First-principles data

We ran r²SCAN+rVV10 on hexafluoroacetylacetone (enol) adsorbed on bare β-Si3N4(0001) (coverage 0.67 per nm², intact) (remark: the surface is metastable, as it has a lower form; at best metastable, as a reacted form is lower in r2SCAN+rVV10) and found that its surface preparation energy (distortion to the adsorption geometry) is 2.06 eV, its energy cost of distorting the adsorbate from its free geometry to its adsorbed geometry is 5.94 eV, its interaction energy between the distorted adsorbate and distorted surface is -13.95 eV and its nonlocal vdW term of the adsorption energy is -0.70 eV.